Simulation summary

SiSSe in P21/c, isolated sheet, number of layers: 1
functional: mTASK
electron affinity: 2.1 eV

CBiO3 in R-3m, isolated sheet, 2-layer-thick film
functional: TASK
electron affinity: 2.1 eV

Cd3S2Te in P63mc, (10-10) surface, 7.4 Å film
functional: r2SCAN meta-GGA
electron affinity: 4.1 eV

HgPb5Te6(010) slab in C2/m, 13.5 Å slab
functional: HSE06 hybrid DFT
electron affinity: 3.5 eV

BPSe4(100) slab in I-4, 11.2 Å slab
functional: TM
electron affinity: 4.0 eV

ZnHg2SeTe2(010) slab in Cm, 8.8 Å slab
functional: MS1
electron affinity: 4.2 eV

GaIn2Sc2N5(010) slab in Immm, 4.6 Å slab
functional: sX-LDA
electron affinity: 3.3 eV

Cu2AgPSe4(100) slab in I-42m, 5.7 Å slab
functional: r2SCAN meta-GGA
electron affinity: 3.7 eV

zirconium fluoride(001) slab in P21/c, 15.3 Å slab
functional: DFT (PBEsol)
electron affinity: 5.0 eV

NaAsS2 in C2/c, (001) surface, 5.5 Å film
functional: rev-vdW-DF2
electron affinity: 4.1 eV

antifluorite potassium polonide(111) slab, 19.1 Å slab
functional: HSE12
electron affinity: 1.6 eV

GaTaOCl4 in C2, isolated sheet, 3-layer-thick film
functional: HSE06 hybrid DFT
electron affinity: 4.8 eV

zinc diarsenide(001) slab in P43212, 4.8 Å slab
functional: DFT (PBEsol)
electron affinity: 3.7 eV

lead(IV) sulfide, (010) slab, about 10 Å thick, with tin in place of the outermost lead
functional: r2SCAN meta-GGA
electron affinity: 3.9 eV

Al5P2Sb3(11-20) slab in R3m, 8.3 Å slab
functional: HSE03
electron affinity: 4.1 eV

AuSrSbTe3(010) slab in P21/m, 6.6 Å slab
functional: HSE06 hybrid DFT
electron affinity: 3.6 eV

EuLi2GeS4(100) slab in I-42m, 13.0 Å slab
functional: DFT (PBEsol)
electron affinity: 4.3 eV

Cr2TeO6, (001) slab, thickness ≈ 9 Å
functional: HSE06 hybrid DFT
electron affinity: 5.4 eV

Hg2Cd2SSe3(11-20) slab in P3m1, 8.6 Å slab
functional: DFT (PBEsol)
electron affinity: 4.5 eV

In4CdAs4Se(11-20) slab in R3m, 4.3 Å slab
functional: HSE06 hybrid DFT
electron affinity: 3.4 eV

GeSi3(110) slab in I-42d, 7.8-Å-thick slab passivated with hydrogen
functional: DFT-LDA
electron affinity: 3.6 eV

ZrTeSe4 in P2/m, isolated sheet, 2-layer-thick film
functional: r2SCAN+D3(BJ)
electron affinity: 4.7 eV

AgKSe(100) slab in P4/nmm, 17.8 Å slab
functional: TM
electron affinity: 3.1 eV

In3ScY2Se6(010) slab in C2/m, 12.0 Å slab
functional: HSE06 hybrid DFT
electron affinity: 2.8 eV

Pt4S3Se5 in Cm, isolated sheet, number of layers: 1
functional: r2SCAN+D3(BJ)-ATM
remark: doubtful
electron affinity: 4.2 eV

InAu2SbBi2(11-20) slab in R3m, 4.7 Å slab
functional: DFT (PBEsol)
electron affinity: 4.1 eV

Fe2MnF8(110) slab in I-42m, 10.0 Å slab
functional: r2SCAN meta-GGA
remark: not the ground state
electron affinity: 7.0 eV

SnGeSe4(101) slab in P-42c, 15.1 Å slab
functional: r2SCAN meta-GGA
electron affinity: 4.8 eV

CdCa2I6 in P-31m, isolated sheet, number of layers: 1
functional: HSE06+D3
electron affinity: 3.4 eV

CrNaCs2F6(110) slab in Fm-3m, 12.2 Å slab
functional: HSE06 hybrid DFT
electron affinity: 1.5 eV

SnHf2S5Se, isolated sheet
functional: r2SCAN meta-GGA
electron affinity: 5.5 eV

CaAg2S2 in P-3m1, (11-20) surface, 10.3 Å film
functional: r2SCAN+SOC
electron affinity: 3.6 eV